Simulation summary

At the DFT-HSE06 level, NbWRu₆Si₄ [I4/mmm, tetragonal] (+1% uniaxial deformation along [001], cell otherwise fixed) shows a density of states within about 0.4 eV of the Fermi level of 0.350 states/eV per atom.
At the DFT-HSE06 level, Ti₂NbPd [Cmmm, orthorhombic] shows a density of states within about 0.4 eV of the Fermi level of 0.708 states/eV per atom.